crystal; space group; case; functional; result
zinc-blende boron monophosphide; -; ε_biax = -3% in the (001) plane; GFN1-xTB (tight binding); "energy relative to the unstrained cell 24.36 meV/atom; mean in-plane stress, positive in tension -11.37 GPa"
ordered Sn₀.₅Si₀.₅C; P3m1; P3m1-ordered, unlike-pair fraction 25%; PET-MAD-S 1.6 (machine-learned potential); volume 13.2 Å³ per atom